First-principles data

Task: estimate the PBEsol result for the type-B close-packed step edge with a triangular microfacet on the N-terminated (111) face of cubic titanium mononitride (TiN) [#225] (single-height step on vicinal (553) with 11.2 Å wide terraces, no reconstruction, PBEsol lowest-energy edge at midpoint chemical potentials, minimum coordination number 3 at N, N-deficient by 0.67 atoms per repeat unit with respect to the bulk and terraces) (remark: such dipoles came out smaller than the few measured ones).
Answer: step dipole moment per period (positive if it lowers the work function) 1.547 D